Simulation summary

compound & symmetry & case & theory & remark & result \\
\hline
NiPtIrO6 & P-31c & - & r²SCAN & - & E$_{f}$ -0.7 eV per atom \\
Mn$_{7}$Pd$_{9}$ & I4/mmm, #139 & scandium dissolved at low concentration & r²SCAN & it replaces Mn; with a chemical potential of -0.88 eV for the replaced atom & solution energy relative to the elemental solute -1.99 eV \\
(10$\bar{1}$)-oriented Ir$_{3}$Si$_{5}$ surface & P2$_{1}$/c, #14 & 4 Si termination above Ir, from the bulk band edges & HSE06 & - & conduction band minimum below the vacuum level 3.7 eV \\
(210)-oriented cubic lanthanum aluminum oxide surface & Pm$\bar{3}$m, #221 & a half layer of LaO termination above AlO$_{2}$, from the bulk band edges & r²SCAN & - & ionisation energy 5.5 eV \\
GaN (gallium(III) nitride) & - & substitutional C on the N site adjacent to substitutional F on the N site & HSE06 & - & metastable (0/−) CTL above the VBM 2.78 eV; metastable (0/−) CTL below the CBM 0.42 eV \\
alpha-quartz silicon dioxide & P3$_{2}$21, #154 & vacancy on the Si sublattice & r²SCAN & - & metastable (0/−) CTL above the VBM 3.29 eV \\
YVO$_{4}$ (yttrium vanadate) & Cmcm, #63 & (010) surface plane, a half layer of Y termination above 2 O, from the bulk band edges & HSE06 & - & conduction band minimum below the vacuum level 3.0 eV \\
AgO$_{3}$Te & P2$_{1}$/m, #11 & vacancy on the O sublattice, 4f site at (0.26, 0.06, 0.72), in equilibrium with the decomposition phases & r2SCAN with HSE06 band edges & - & midgap formation energy 1.10 eV \\
(001)-oriented Na$_{2}$CrO$_{4}$·4H$_{2}$O surface & P2$_{1}$/c, #14 & H termination above a half layer of Na and O & r²SCAN & - & outward shift δz of outer H atoms with respect to mid-slab -0.06 Å \\
CdMg$_{6}$O$_{8}$Zn & P4/mmm, #123 & vacancy on the Zn sublattice & DD-RSH-CAM & further charges may be stable & (2+/−) CTL above the VBM 0.33 eV; (2+/−) CTL below the CBM 4.27 eV; (−/2−) CTL above the VBM 0.47 eV; (−/2−) CTL below the CBM 4.12 eV \\
c-boron nitride & - & substitutional C on the N site adjacent to a vacancy on the B sublattice & HSE06 & C_N–v_B can rearrange into a lower defect & E$_{b}$ for $\mathrm{C_{N}}$ (q = 0) + $\mathrm{V_{B}}$ (q = 0) → ($\mathrm{C_{N}}$–$\mathrm{V_{B}}$) (q = 0) (energy cost of separating the pair) 2.14 eV; E$_{b}$ for $\mathrm{C_{N}}$ (q = -1) + $\mathrm{V_{B}}$ (q = 0) → ($\mathrm{C_{N}}$–$\mathrm{V_{B}}$) (q = -1) (energy cost of separating the pair) 1.06 eV; E$_{b}$ for $\mathrm{C_{N}}$ (q = -1) + $\mathrm{V_{B}}$ (q = -1) → ($\mathrm{C_{N}}$–$\mathrm{V_{B}}$) (q = -2) (energy cost of separating the pair) 0.62 eV \\
ThICl$_{3}$ & C2/m & - & r2SCAN+rVV10 & - & E$_{f}$ -2.3 eV per atom \\